Simulation summary

Task: estimate the transition-state theory on rev-vdW-DF2//r2SCAN+rVV10 (no better than guessing on published processes) result for the initial uptake of tricarbonyl(trimethylenemethane)ruthenium after the inhibitor acetic acid (100 Pa; a full layer wherever it stays) on bare TiN(100) compared with a-Si$_3$N$_4$ terminated by 4.3 NH$_2$ and 4.3 NH groups per nm² (precursor partial pressure 10 Pa) (remark: this method missed its lab check on sticking probabilities; first steps on ideal surfaces, not a film's selectivity; one patch of a glass that a learned potential made; the slab has a lower form; this approach missed its lab check on selectivity; uptake on Si3N4 is rough; uptake on TiN(100) may be too low).
Answer: log10 of the uptake rate on TiN(100) over that on Si$_3$N$_4$ at 150 °C -23.3, log10 of the uptake rate on TiN(100) over that on Si$_3$N$_4$ at 250 °C -19.3 and log10 of the uptake rate on TiN(100) over that on Si$_3$N$_4$ at 350 °C -16.5